Simulation summary

Formula; Symmetry; Case; Functional; Remark; Calculated E_g [eV]
tetragonal BaMnCoP₂; No. 119; -; HSE06; -; 0.00
Co5Te6; R-3; (10-11) surface, 10.8 Å film; HSE06; -; 0.00
tetragonal Ca₄PbTe₅(110) slab; No. 139; 9.5 Å film; HSE06; -; 1.75
cubic CaCuBi(110) slab; No. 216; 9.3 Å film; SOGGA; -; 0.00
cubic AgInBi(110) slab; No. 216; 9.6 Å film; LDA; -; 0.00
HfNbMn2; P4/mmm; -; GGA-PBEsol; -; 0.00
Nb2CN; P-6m2; (11-20) surface, 4.5 Å film; r²SCAN; -; 0.00
monoclinic LiFeSi₂O₆(110) slab; No. 15; 12.6 Å film; PBEsol+DMFT; not the ground state; 4.62